Calculations on cubic Cr₂Re (space group Fd3̄m, no. 227) with r2SCAN meta-GGA yield a theoretical band gap of 0.0 eV.

With HSE06 hybrid DFT, we obtain for monoclinic ordered CuBTe₁.₅S₀.₅ (space group C2, no. 5) a theoretical band gap of 1.6 eV.